Compound, Space group, Case, Theory, Remark, Result
alpha-GeSe, Pnma, In on Ge's site, DD-RSH-CAM, may be too deep; a charge may not be stable; a less sure level; this method missed its lab check, transition level above valence band (+1/0) 0.34 eV
reaction of HF with In(OH)₂(H₂O)–NH₂ (model compound for InN) that cleaves the In–N linkage in aqueous solution, -, "3 additional explicit water molecules, 1 M etchant, pathway in which the metal first binds the incoming group", ωB97M-V/C-PCM//B3LYP-D4, this method missed its lab check; includes the metal's uptake of water; the metal may hold too few waters, Gibbs energy of the product complex relative to the separated reactants (25 °C) -29.1 kJ/mol
Rh(100) with adsorbed HCOOH, -, -, rev-vdW-DF2, -, shortest bond from adsorbate O to surface Rh 2.15 Å; longest O-C bond length within the adsorbate 1.31 Å; C-H bond length within the adsorbate 1.10 Å; O-H bond length within the adsorbate 1.02 Å
alpha-cristobalite SiO₂ (101) surface carrying 4.9 × 10¹⁴ single silanols/cm², -, "loss peak (mostly the O-H stretch of weakly hydrogen-bonded OH bonded to Si; the lower in wavenumber of 2 such) in the infrared difference spectrum (after less before, reacting groups only, field normal to the surface, 20 cm-1 line width) of the step O-H* + RuCpEt(CO)2 → O-Ru(C5H5)(CO)2* + C2H6, cell area 1.6 nm²", r²SCAN+rVV10, such values missed their lab check in r2SCAN+rVV10; the product may have lower forms, harmonic wavenumber 3696 cm-1
isolated Sb adatom at the A-type step (square microfacet) of Ru(0001), -, -, transition-state theory on PBEsol, "the same calculation in r2SCAN+rVV10 missed its lab check on barriers; the prefactor is assumed, and may be tenfold off", rate per path of descending the step by exchange (25 °C) 0.0013 s⁻¹; rate per path of descending the step by exchange (100 °C) 1.4 s⁻¹; rate per path of descending the step by exchange (250 °C) 4300 s⁻¹; rate per path of descending the step by exchange (400 °C) 360000 s⁻¹
silicon (100) surface in the 2×1 reconstruction with one hydrogen atom at each end of every dimer, -, "etch step (*Si)2(*SiH)Si• + HBr(g) → (*Si)2(*SiH)SiBr + H(g) (the dangling bond taking Br from HBr), 1.18 nm² surface cell", transition-state theory on HSE06-D3(BJ)//r²SCAN+rVV10 with a ωB97M-V cluster correction, r2SCAN+rVV10 missed its lab check on barriers; semilocal DFT tends to lower or remove radicals' barriers, "log10 of the rate of crossing the barrier in s⁻¹ (from the gas at 1 Torr, per free site, 25 °C) -2.6; log10 of the rate of crossing the barrier in s⁻¹ (from the gas at 1 Torr, per free site, 250 °C) 0.3; log10 of the rate of crossing the barrier in s⁻¹ (from the gas at 1 Torr, per free site, 600 °C) 2.0; log10 of the rate constant of crossing the barrier in s⁻¹ (from the adsorbed state, 25 °C) 4.3; log10 of the rate constant of crossing the barrier in s⁻¹ (from the adsorbed state, 250 °C) 8.4"
beta-Si₃N₄, "P6₃/m, #176", "(Oᵢ–P_Si) defect complex, total spin moment of 0 μB in the +1 charge state and 1 μB in the 0 charge state, with a metastable structure in the 0 charge state", r²SCAN, the pair isn't bound at some charges; such values missed their lab check, emission width at 0 K (hole capture at charge 0) 0.78 eV
ligand redistribution MoBr₄(g) + SiCl₄(g) → MoBr₃Cl(g) + SiBrCl₃(g), -, -, transition-state theory with Eckart tunneling on PW6B95-D3(BJ)//ωB97X-D3(BJ), not checked against measurements; a lower saddle may exist, "log10 of the rate constant in cm³ molecule⁻¹ s⁻¹ (100 °C, high-pressure limit) -29.4; log10 of the rate constant in cm³ molecule⁻¹ s⁻¹ (200 °C, high-pressure limit) -26.3; log10 of the rate constant in cm³ molecule⁻¹ s⁻¹ (300 °C, high-pressure limit) -24.2; log10 of the rate constant in cm³ molecule⁻¹ s⁻¹ (400 °C, high-pressure limit) -22.7"
the gas-phase ion-pair formation e⁻ + Mn(NH2)(CO)3 → Mn(CO)3⁺ + NH2⁻ + e⁻, -, -, ωB97M-V//ωB97X-D3(BJ), "not checked against measurements; unsure, as CCSD(T) disagrees", thermochemical threshold energy at 0 K 8.85 eV
amorphous GaZnO_x (Ga/Zn = 1/1), -, "Zn atom (with a share of the trapped electrons; neighbours O at 2.00, 2.09 and 2.17 Å; nearest metal Ga at 2.44 Å; 5.45 Å from the defect) at an O vacancy holding one H (charge -1; as H on metal; the missing O was bonded to 2 Ga and 1 Zn; nearest metals Zn at 1.7 Å, Ga at 1.9 Å, Zn at 2.5 Å, Zn at 3.0 Å and Ga at 3.1 Å)", r²SCAN, "not checked against measurements; a learned potential made the glass; metals trap two of the electrons; includes a lasting rearrangement of the glass; without the cell's charged background, about 0.2 eV higher per unit of positive charge; with the core hole its sign may differ", initial-state Zn 1s binding-energy shift (relative to its element's mean in the defect-free film) 0.61 eV; initial-state Zn 1s binding-energy shift (relative to the same atom without the defect) 0.36 eV
the aqueous cleavage of the Si-O bond of SiF3-OSi(OH)3 (a cluster model of SiO2) by OH⁻, -, "1 further explicit water, etchant at 1 mol/L, an alternative to the lowest path found, associative path", PBE0-D3(BJ)/SMD//B3LYP-D4, this method missed its lab check; with so few waters the barrier may be far off, Gibbs energy barrier at 25 °C (largest rise from the reactants or any minimum reached first) 85.2 kJ/mol
amorphous HfO2 with 6.7 OH per nm², -, "band of the O-H stretch of hydrogen-bonded OH bonded to two Hf (one mode per cell) at the reacting site before the step O-HfCl3* + H2O → O-HfCl2(OH)* + HCl (earlier: HfCl4 binds at O-H and loses Cl as HCl), 1.2 nm² cell", GGA-PBEsol, "such values missed their lab check in r2SCAN+rVV10; one small patch, and a learned potential made the glass", harmonic wavenumber 2242 cm-1
"near-interface trivalent silicon (two Si back bonds, one O back bond), Al₂O₃ on Si(001)", -, "0.6 Å into the Si from interface 1, the upper (001) face of Si against Al2O3, total charge 0, reaction: Si-H + NH3 → Si-NH2 + H2", r²SCAN + transition-state theory with a kT/h prefactor, one path at one site in one model; the bonds that change differ from those named; the products have a lower arrangement; not checked against measurements, log10 of the zero-point-corrected reverse rate per second (at 125 °C) 5.4; log10 of the zero-point-corrected reverse rate per second (at 400 °C) 8.7
elementary step SiH₄* → SiH₃* + H* on the Si termination of TaSi₂(101̄2) at 17.7 nm⁻² Ta precoverage, -, surface cell area 1.53 nm², harmonic transition-state theory on rev-vdW-DF2, this method missed its lab check on clean surfaces' barriers; an adsorbed state may be short-lived; it may split as it lands; the layer has a lower arrangement that the search missed, log10 of the forward rate constant in s⁻¹ (200 °C) 13.0; log10 of the forward rate constant in s⁻¹ (300 °C) 13.0; log10 of the forward rate constant in s⁻¹ (400 °C) 13.0
amorphous InZnO_x (In/Zn = 1/3), -, "Zn atom (bonded to 4 O; 3.82 Å from the defect) at an O vacancy (charge 0; the missing O was bonded to 2 In and 1 Zn; nearest metals Zn at 1.2 Å, In at 1.9 Å, In at 2.1 Å, Zn at 3.2 Å and Zn at 3.4 Å)", r²SCAN, such values missed their lab check; a learned potential made the glass, quadrupole coupling C_Q of ⁶⁷Zn 29.6 MHz; field-gradient asymmetry η 0.17
amorphous In-Ga-Zn oxide (In:Ga:Zn = 4:1:1), -, "O atom (bonded to 2 In and 1 Ga; 3.83 Å from the defect) at interstitial H (charge +1; as a hydroxyl; nearest metals In at 2.4 Å, In at 2.6 Å, In at 2.7 Å, Ga at 2.8 Å and Ga at 2.8 Å)", r²SCAN, such values missed their lab check; a learned potential made the glass; includes a lasting rearrangement of the glass, quadrupole coupling C_Q of ¹⁷O 5.39 MHz; field-gradient asymmetry η 0.37
amorphous In-Ga-Zn oxide (In:Ga:Zn = 3:1:2), -, "In atom (bonded to 7 O; 2.46 Å from the defect) at an O vacancy holding two H (charge +2; as one H on metal and a hydroxyl; the missing O was bonded to 1 In and 2 Zn; nearest metals Zn at 1.9 Å, Zn at 2.0 Å, In at 2.1 Å, In at 3.3 Å and Ga at 3.4 Å)", r²SCAN, "such values missed their lab check, which had only other elements; a learned potential made the glass", quadrupole coupling C_Q of ¹¹⁵In -97 MHz; field-gradient asymmetry η 0.68
pristine Cu(111), -, "C atom (bonded to 3 H and C; one of 2 alike) of intact adsorbed 3-hexyne, 0.67 nm⁻² coverage", PBEsol ΔSCF on r²SCAN+rVV10 geometries, "its lab check passed, but had no case like this", "core-level C 1s binding energy (from the Fermi level, calibrated to one measured line) 284.48 eV"
interstitial H in amorphous Al-Sn-Zn oxide (Al:Sn:Zn = 1:2:4), -, mean over sites, HSE06, "a learned potential made the glass; probably too shallow; leaves out levels buried in the valence band, so may be too shallow", filled Kohn-Sham level of H relative to the conduction band minimum (charge -1) -2.26 eV
rock-salt Zn₀.₆₇Mg₀.₃₃O with 8.33% Al substitution and 4.17% compensating cation vacancies (both per cation site), -, "cell and ions relaxed to zero stress, single Zn₂₆Mg₁₆Al₄O₄₈ SQS cell", r²SCAN+rVV10, -, mean Bader charge of Zn 1.33 e; mean Bader charge of Mg 1.75 e; mean Bader charge of Al 2.58 e; mean Bader charge of O -1.52 e
ligand redistribution CuI(g) + SiH(CH₃)₃(g) → CuH(g) + SiI(CH₃)₃(g), -, -, collision-limit rate theory on r²SCAN-D4//ωB97X-D3(BJ), "not checked against measurements; no saddle was found, and the real rate may be far lower", "log10 of an upper bound on the rate constant in cm³ molecule⁻¹ s⁻¹ (100 °C, high-pressure limit) -17.6; log10 of an upper bound on the rate constant in cm³ molecule⁻¹ s⁻¹ (200 °C, high-pressure limit) -15.9; log10 of an upper bound on the rate constant in cm³ molecule⁻¹ s⁻¹ (300 °C, high-pressure limit) -14.8; log10 of an upper bound on the rate constant in cm³ molecule⁻¹ s⁻¹ (400 °C, high-pressure limit) -14.1"
"bixbyite-structure Y₂O₃(111) after fluorination, 9.3 F·nm⁻²", -, "etch step *YF3 + HF(g) → *YF3-F + H (on 1 O), where F is shared with Y (HF splitting its H-F bond), 1.94 nm² surface cell", r²SCAN+rVV10, "the surface has many forms, and lower ones may exist", zero-point correction to the activation barrier (from the adsorbed state) 0.01 eV; zero-point correction to the transition-state energy (relative to the separated reactants) 0.07 eV; zero-point correction to the adsorption energy before reaction 0.06 eV; zero-point correction to the reaction energy (from the separated reactants to the product) 0.11 eV
cubic RuSi, "Pm3̄m, #221", "Hf diffusing by the vacancy mechanism, Ru-site substitutional–vacancy pair, vacancy also on the Ru site", RPBE on r²SCAN geometries, the same calculation in r2SCAN missed its lab check; may not be converged with the cell's size; an upper bound, activation energy of diffusion at a fixed vacancy concentration 2.83 eV
4H-SiC, P63mc, "Cl on C's site next to P on Si's site, 4H polytype, charge +1, spin 1/2, on the hexagonal site of C and the hexagonal site of Si, about Cs symmetry, nucleus: C with 4 Si at 1.83 to 1.90 Å, 1.83 Å from the atom with the most spin", DD-PBE0 on HSE06 geometries, -, isotropic ¹³C hyperfine coupling a 26.7 MHz; axial ¹³C hyperfine coupling b (A∥ = a + 2b) 1.42 MHz; net spin on the atom (in its Voronoi cell) 0.028 electrons
amorphous GaZnO_x (Ga/Zn = 5/1), -, "O atom (neighbours Ga at 1.82 Å (which has 5 O), Zn at 1.89 Å (4 O), Zn at 1.99 Å (3 O); 2.48 Å from the defect) at an O vacancy (charge 0; the missing O was bonded to 2 Ga and 2 Zn; nearest metals Zn at 1.6 Å, Ga at 1.6 Å, Zn at 2.2 Å, Ga at 2.3 Å and Ga at 3.2 Å)", r²SCAN with a full core hole, such values missed their lab check; a learned potential made the glass, shift of the onset of the O K-edge absorption (relative to the same atom without the defect) -0.54 eV; shift of the centroid of the O K-edge absorption (relative to the same atom without the defect) -0.66 eV
orthorhombic NiSi, "Pnma, #62", "Iᵢ defect, kick-out configuration with I on the Si site, in equilibrium with 1 bar HI and 1 bar H₂, provided no compound precipitates", r²SCAN+rVV10 on rescaled r²SCAN geometries, "not checked against measurements; the lowest interstitial has a host atom off its site, which may take a high barrier to reach; the small cell strains the interstitial, raising its energy", log10 of the solubility in I atoms per host atom (100 °C) -97.6; log10 of the solubility in I atoms per host atom (400 °C) -56.5; log10 of the solubility in I atoms per host atom (800 °C) -37.4
near-interface V_O in a Hf₀.₅Zr₀.₅O₂/SiO₂/Si(001) heterostructure, -, "4.6 Å into the amorphous Hf0.5Zr0.5O2 from interface 2, the first interface of SiO2 with Hf0.5Zr0.5O2, at a site bonded to 2 Hf + 1 Zr", TASK, one site in one model; a nearby site is lower; a lower state of another sort isn't counted; not converged with the cell's size; a lower structure may be missing; the same calculation in HSE06 missed its lab check, effective correlation energy U (charge +1) -0.09 eV
gaseous MoH2Cl3, -, name: trichlorodihydridomolybdenum, G0W0@ωB97X-D3(BJ)//ωB97X-D3(BJ), not checked against measurements, "binding energy of occupied level 1 (counted from the highest, with levels of like energy grouped) 9.2 eV; binding energy of occupied level 2 (counted from the highest, with levels of like energy grouped) 9.9 eV; binding energy of occupied level 3 (counted from the highest, with levels of like energy grouped) 10.2 eV; binding energy of occupied level 4 (counted from the highest, with levels of like energy grouped) 11.9 eV; binding energy of occupied level 5 (counted from the highest, with levels of like energy grouped) 12.5 eV; binding energy of occupied level 6 (counted from the highest, with levels of like energy grouped) 12.8 eV"
Ti adatom on V(110), -, -, GGA-PBEsol, the same calculation in r2SCAN+rVV10 missed its lab check on metal adatoms, adsorption energy from the free atom (negative if bound) -5.447 eV
aqueous cleavage of the As-O bond of As(OH)2-OAs(OH)2 (a cluster model of the native oxide of a III-V compound of As) by OH⁻, -, "1 M etchant, 3 more waters treated explicitly, associative channel", ωB97M-V/SMD//B3LYP-D4, "this method missed its lab check; no saddle was found, so a constrained structure stands in for it; in ωB97M-V/SMD it lies below a neighboring minimum, so is no barrier from that side", "Gibbs energy of the second transition state relative to the separated reactants (As-O breaks, 25 °C) 32.9 kJ/mol"
monoclinic ZrO2, P21/c, "Be on Zr's site, charge -1, spin 1/2, about C1 symmetry, nucleus: O with 3 Zr at 2.12 to 2.27 Å and 1 O at 2.19 Å, with the most spin", HSE06, this charge is never the stable one, net p spin on the atom (in its PAW sphere) 0.548 electrons
Rh_Pd defect 2.3 Å below the Pd(111) surface, -, -, rev-vdW-DF2, this method missed its lab check on pure metals, "substitution energy (Rh taken from solid Rh, Pd returned to solid Pd) 0.28 eV; segregation energy (from the like site 4.5 Å deep, negative if this site is favored) 0.01 eV"